{"formula": "GaN(0001) with every top Ga capped, three quarters by OH and one quarter by H₂O", "case": "recoil ejection of H2O from the surface, individual trajectory after a 2.574 eV surface-normal kick toward the vacuum on H₂O as a whole, linked to the slab by 1 O–Ga bond, its O located 0.52 Å below the uppermost atom, 1.05 nm² cell at 0 K", "xc": "r²SCAN molecular dynamics", "remark": "may be off, as the trajectory didn't conserve energy well", "Δz(H₂O, t = 10.3 fs) [Å]": 0.51, "Δz(H₂O, t = 23.8 fs) [Å]": 1.04, "Δz(H₂O, t = 38.8 fs) [Å]": 1.53, "Δz(H₂O, t = 56.8 fs) [Å]": 2.04, "Δz(H₂O, t = 76.3 fs) [Å]": 2.52}